| formula | symmetry | functional | result |
|---|---|---|---|
| LaPt<sub>2</sub>Y | Amm2 | r2SCAN | density of states at the Fermi level with spin-orbit coupling 0.64 per eV per atom; E<sub>coh</sub> with spin-orbit coupling 5.81 eV/atom |
| IrPdPt<sub>3</sub> | P-1 | r2SCAN | density of states at the Fermi level with spin-orbit coupling 1.46 per eV per atom |
| Co<sub>2</sub>IrNb | Cmcm | r2SCAN | density of states at the Fermi level with spin-orbit coupling 0.51 per eV per atom; E<sub>coh</sub> with spin-orbit coupling 5.78 eV/atom |
| BiSb<sub>2</sub>Sr | P4/mmm | r²SCAN+rVV10 | density of states at the Fermi level with spin-orbit coupling 0.49 per eV per atom |